First-principles data

formula  space group  case  functional  result
RhPtGaAl  P4mm  -  DFT (r2SCAN)  Pt-site Vzz -11.3 ×10²¹ V/m²; EFG asymmetry parameter η at the Pt site 0.00
PtPd5Sb2  Pbam, orthorhombic  -  DFT (r2SCAN)  Pt-site Vzz -20.9 ×10²¹ V/m²; EFG asymmetry parameter η at the Pt site 0.06
Mn2K2O3  P2_1/c, monoclinic  -  r2SCAN+SOC  magnetocrystalline anisotropy K 0.021 MJ/m³; MAE 0.0072 meV per magnetic atom
RuHg2KCl8  P-1, triclinic  -  r2SCAN+rVV10  Hg-site Vzz -10.1 ×10²¹ V/m²; EFG asymmetry parameter η at the Hg site 0.86
Ba2Te3  P-1  -  r2SCAN+rVV10 shifted to the HSE06 gap  calculated onset–gap separation (E_onset − E_gap) 0.36 eV; absorption coefficient at 589 nm from direct transitions 20 per μm
tantalum triselenide  P2_1/m, monoclinic  electron carriers  HSE06+SOC  thermopower at 900 K for a doping level of 1e+18 cm⁻³ 5 μV K⁻¹; thermopower at 900 K for a doping level of 1e+19 cm⁻³ 3 μV K⁻¹
a-Ga16Se38S46  -  -  DFT (r2SCAN)  static relative permittivity 8.342
Cd2Au4Ca  I4/mmm, tetragonal  -  DFT (r2SCAN)  Au-site Vzz 11.4 ×10²¹ V/m²; EFG asymmetry parameter η at the Au site 0.49